formula, symmetry, theory, remark, energy of formation [eV per atom]
MnAg4Sn, R3m, DFT (PBEsol), -, 0.24
RhCo3P, Pm-3m, r2SCAN meta-GGA, -, 0.47
WTiSe3Te, P-3m1, rev-vdW-DF2, -, -0.65
C10H8ClN3, P-1, r2SCAN+D3(BJ), -, -0.07
monoclinic Sn3Se4, C2/m, DFT (PBEsol), -, -0.38
monoclinic Tl2RuCl2Br4, C2/m, r2SCAN meta-GGA, -, -0.89
orthorhombic Ta5Nb4, Fmmm, DFT (PBEsol), -, 0.00
K6AsBi, P-6m2, r2SCAN meta-GGA, -, -0.48
tetragonal ZrPt5Co2, I4/mmm, r2SCAN meta-GGA, -, -0.58
Ni2CdZnSe4, I-42m, vdW-DF2, -, -0.38
tetragonal Zr4NbGa3, I4/mmm, r2SCAN meta-GGA, -, -0.47
rhombohedral Na2ZrSeO6, R-3, DFT-LDA, doubtful: it includes the strain energy of another functional's geometry, -2.13
cubic CrAu3, Pm-3m, DFT (PBEsol), -, 0.10
trigonal Sc2TiN3, P-3m1, LAK, doubtful: it includes the strain energy of another functional's geometry, -2.02
orthorhombic ScMnPb, Pnma, HSE06 hybrid DFT, doubtful: it includes the strain energy of another functional's geometry, -0.21
hexagonal Co6BGe2, P-62m, PET-OMat-S (machine-learned potential), -, -0.15
Zr4P, Pm-3m, r2SCAN meta-GGA, -, -0.38
cubic HfRhAgSn, F-43m, LAK, -, -0.30
tetragonal WPtCu, I4mm, PET-OMat-S (machine-learned potential), -, 0.07
Sn8S4SeTe3, C2/m, MACE-MPA-0 (machine-learned potential), -, -0.36
cubic HfNb3Co8Ru4, Pm-3m, SevenNet-l3i5 (machine-learned potential), -, -0.04
monoclinic La2Pd5PtSi, Cm, r2SCAN meta-GGA, -, -0.96
CuHgF5, C2/m, SevenNet-0 (machine-learned potential), -, -1.33
tetragonal MnCu2Zn, P4/mmm, MACE-MPA-0 (machine-learned potential), doubtful: it relaxed to a cell whose proportions differ from the given one's by over 8%, 0.02